KNaTaNbO6 (space group Pmmm, No. 47) by DFT-HSE06 (remark: doubtful: the cell and its end members may not have kept one structure) → energy of mixing from KNaNb2O6 and KNaTa2O6 in the P4/mmm structure 0.282 meV/atom